Calculated properties

elementary step AlBr$_{2}$* + * → AlBr* + Br* on W(110); optB88-vdW//rev-vdW-DF2 (remark: this method puts whole depositions too far uphill; a bond is so stretched that an adsorbate may be little more than its pieces); reaction energy at infinite separation of the adsorbed species: -0.38 eV
MoO$_{2}$I$_{2}$_ads + AlH$_{3}$_ads → AlH$_{3}$I_ads + MoO$_{2}$I_ads over Mo(110); r2SCAN+rVV10//rev-vdW-DF2 (remark: this method puts whole depositions too far uphill; a bond is so stretched that an adsorbate may be little more than its pieces); reaction energy at infinite separation of the adsorbed species: 0.47 eV